At the PBEsol level, ordered Mg0.5Cd0.5Pt2Ga in Cmmm (remark: doubtful: the cell and its end members may not have kept one structure) shows a mixing enthalpy with respect to I4/mmm MgPt2Ga and I4/mmm CdPt2Ga of 3.770 meV per atom.